Calculated properties

Rb3Tl3Cl2Br4 [Cm]
functional: DFT (PBEsol)
formation energy: -1.41 eV/atom

SnGe₁₀Si [#156]
functional: CAM-B3LYP+SOC
calculated widest gap near the Fermi level: 2.157 eV
calculated gap between filled and empty levels: 2.157 eV